Simulation summary

r2SCAN+rVV10 gives the (010) surface of In3PS3 (Pmn21) (slab: large) a ΔE_ads(CO) with the XC functional of this run of -0.42 eV.